| formula | space group | theory | net magnetization [μB per atom] |
|---|---|---|---|
| Ti2FeCo | P4/mmm | rMS-RPBEl | 0.2 |